DFT results

Within B3LYP-D4/C-PCM, the transition state in the aqueous cleavage of the Si-H bond of Si-H at a corner of a ten-atom cage cut from silicon and capped with H, as on a (111) face (a cluster model of silicon) by acid hydrolysis with H3O⁺ (3 further explicit waters, etchant at 1 mol/L, direct path with no adduct; at this point: Si-O forms, Si-H breaks and 2 H transfers) is found to have a silicon–hydrogen separation along the bond to the leaving group of 1.719 Å, a magnitude of the imaginary frequency ν‡ of 996 cm^-1, a Si···O distance for the bond being formed of 1.813 Å and an angle between the forming bond and the leaving-group bond of 77 deg. the intermediate in the aqueous oxidation of the Si-H bond of Si(SiH3)3-H (a cluster model of silicon) by H2O2 (4 further explicit waters, etchant at 1 mol/L, multistep oxidation; at this point: adduct) was studied in B3LYP-D4/C-PCM, where its silicon–hydrogen separation along the bond to the leaving group equals 1.496 Å, its Si–O distance to the incoming group equals 2.033 Å and its angle subtended at the central atom by the added group and the leaving group equals 85 deg. Within B3LYP-D4/C-PCM, the intermediate in the aqueous cleavage of the Si-H bond of SiH(SiH3)F-H (a cluster model of silicon) by water (3 further explicit waters, in pure water, associative path; at this point: adduct) is found to have a silicon–hydrogen separation along the bond to the leaving group of 1.491 Å, a Si–O distance to the incoming group of 1.890 Å and an angle subtended at the central atom by the added group and the leaving group of 90 deg. the gas-phase ligand-exchange reaction SiH$_{3}$OCH$_{3}$ + AlH$_{3}$ → SiH$_{4}$ + AlH$_{2}$(CH$_{3}$O) was studied in ωB97X-D3(BJ), where its r_Si–H (new bond in product 1) equals 1.48 Å, its BO_Mayer(Si–H) of the new bond in product 1 equals 0.96, its Hirshfeld charge q(Si) in the first product equals 0.29 e, its distance between the newly bonded Al and O atoms in the second product equals 1.69 Å, its Mayer bond order of the new Al-O bond in the second product equals 1.17 and its Al Hirshfeld charge (product 2) equals 0.56 e. Within ωB97X-D3(BJ), the SiHCl$_{2}$N(CH$_{3}$)$_{2}$ + HCl → SiCl$_{3}$N(CH$_{3}$)$_{2}$ + H$_{2}$ protolysis transition state in the gas phase (on the S = 0 spin surface) is found to have a breaking Si–H bond length of 1.70 Å, a Mayer bond index of the breaking Si···H bond of 0.42, a breaking H–Cl bond length of 1.71 Å, a Mayer bond index of the breaking H···Cl bond of 0.27, an incipient Si–Cl bond distance of 2.52 Å and a Si–Cl Mayer bond order (forming bond) of 0.60. Within ωB97X-D3(BJ), the reactant complex of the gas-phase ligand exchange SiH2(CH3)(N(CH3)2) + Al(CH3)3 → SiH(CH3)2(N(CH3)2) + AlH(CH3)2 (spin-zero state) is found to have a Si–H distance (bond broken in the reaction) of 1.48 Å, a Si–H Mayer BO (bond cleaved in the reaction) of 0.97, an Al–C distance (bond broken in the reaction) of 1.98 Å, an Al–C Mayer BO (bond cleaved in the reaction) of 1.04, a r(Si–C) for the bond made in the reaction of 3.38 Å and a Mayer bond index of the Si-C bond that the reaction creates of 0.03. Within ωB97X-D3(BJ), the gas-phase reaction between SiH(CH$_{3}$)$_{3}$ and CH$_{3}$ yielding Si(CH$_{3}$)$_{3}$ and CH$_{4}$ by abstraction is found to have a Si–H bond distance (reacting bond, first reactant) of 1.49 Å, a Mayer bond order of the reacting Si-H bond in the first reactant of 0.94 and a Hirshfeld partial charge on the Si atom of the first reactant of 0.36 e. the gas-phase protolysis SiH(N(CH3)2)(OCH3)2 + CH3OH → Si(N(CH3)2)(OCH3)3 + H2 was studied in ωB97X-D3(BJ), where its Si–H bond distance (reacting bond, first reactant) equals 1.49 Å, its Mayer bond order of the reacting Si-H bond in the first reactant equals 0.96, its Hirshfeld partial charge on the Si atom of the first reactant equals 0.46 e, its H–O interatomic distance for the bond undergoing reaction in the second reactant equals 0.96 Å and its BO_Mayer(H–O) of the reacting bond in reactant 2 equals 0.98.